DFT results

Crystal & Space group & Method & Formation energy per atom [eV atom⁻¹] \\
\hline
Mo4InB2P & P-6m2 & BEEF-vdW & -0.29 \\
Ag4Br3I & Pm-3m & r²SCAN & -0.50 \\
ordered PbS₀.₂₅Se₀.₇₅ & R3̄m & HSE06 & -0.60 \\
V₂Ru₃Zn & P4/mmm & HSE06 & -0.49 \\
LaPt2Zn2 & P4/mmm & PBEsol & -0.77 \\
TiCu₃ & Fm3̄m & HSE06 & 0.01 \\
Ga₃BN₂P₂ & Pm & r²SCAN & -0.37 \\
ordered In₀.₂Sc₀.₂Al₀.₆N & R3m & r²SCAN & -1.24 \\